Simulation summary

With r2SCAN+rVV10, we obtain for the reaction Hf(NEtMe)4 → C12H31HfN4* + H* (by C-H scission; Hf(NEtMe)4 = tetrakis(ethylmethylamido)hafnium) at a full inhibitor layer of acetylacetone (enol) (bound by Hacac → C5H7O2* + ½ H2; 2.7 per nm²) on bare Cu(111) (1.48 nm² cell) (remark: the inhibitors move aside, over an unknown barrier) a QTAIM charge of the reacting Cu atom at the transition state of 0.06 e, a QTAIM charge of the reacting C atom at the transition state of 0.54 e and a QTAIM charge of the reacting H atom at the transition state of -0.27 e.